Calculated properties

With r2SCAN+rVV10, we obtain for the band of the symmetric Si-C stretch of CH3 bonded to Si (mixed with the Si-N stretch of N bonded to two C and Si; one mode per cell) at the reacting site after the step O-H* + SiMe2(NMe2)2 → O-SiMe2(NMe2)* + HNMe2 on hydroxylated α-cristobalite SiO2(101) (single silanols, 4.9 OH/nm²) (simulation cell of 1.6 nm²) (remark: the product may have lower forms) a mean length of the bonds involved in the stretch of 1.852 angstrom and a bond-parallel Cartesian force constant k∥ between the two bonded atoms of 15.7 eV/Å².
With r2SCAN+rVV10, we obtain for pseudomorphic Ta/Au(100) (remark: this method missed its lab check on wetting) an energy cost per film atom of growing monolayer 1 from strain-free bulk metal (negative when wetting is favoured) of 1.14 eV, an energy cost per atom of growing monolayer 2 from strain-free bulk metal of -0.41 eV, an energy cost per atom of growing monolayer 3 from strain-free bulk metal of 0.26 eV, a change in surface energy on adding the first monolayer, relative to the bulk metal of 2.17 J m⁻², a binding energy per atom of the first monolayer relative to free atoms (positive = bound) of 7.17 eV and a ΔE_bury per atom (first ML beneath one substrate layer) of -1.33 eV.